Computed values

compound, space group, method, result
MnCrTi(PO4)3, R3c, r2SCAN+U, distance between the nearest phosphorus and oxygen atoms 1.50 Å; distance between the nearest titanium and oxygen atoms 1.87 Å; distance between the nearest chromium and oxygen atoms 1.93 Å; distance between the nearest manganese and oxygen atoms 2.21 Å
Ba₂SrGa₂O₆, I4/mmm, r2SCAN, B0 113 GPa
RbPt₂Se₃, R3̄m, r2SCAN+rVV10 shifted to the HSE06 gap, n(0) 2.95; electronic dielectric constant 8.70; 589 nm refractive index 3.89; long-wavelength refractive-index anisotropy 0.653; birefringence (λ = 589 nm) 1.734; direct absorption edge (α = 1 μm⁻¹) 1.74 eV
C14H18N4O12Zn, P-1, r2SCAN+rVV10, C45 6.9 GPa; C46 5.0 GPa; C56 5.5 GPa
Th₃Pt, Cmcm, r2SCAN, worst-axis resistivity scaling figure of merit ρ0 × λ 16.8 ×10⁻¹⁶ Ω m²
TiFe₁₄Ga, Cmmm, r2SCAN, average atomic basin volume of titanium from Bader analysis 9.5 Å3; average atomic basin volume of iron from Bader analysis 12.1 Å3; average atomic basin volume of gallium from Bader analysis 13.6 Å3
Ca₃(BO₃)₂, P1̄, r2SCAN, average atomic basin volume of calcium from Bader analysis 11.7 Å3; average atomic basin volume of boron from Bader analysis 1.5 Å3; average atomic basin volume of oxygen from Bader analysis 14.9 Å3
Rb3Ag2F9, P-3m1, r2SCAN, net magnetization 0.00 μB/atom